[r²SCAN] orthorhombic Ru7IrO16 (Immm): density ρ = 7.62 g/cm^3, E_compound − E_competing phases = 0 meV atom⁻¹, cohesive energy (E_coh) = 5.19 eV atom⁻¹, electronic DOS g(EF) = 0.35 per eV per atom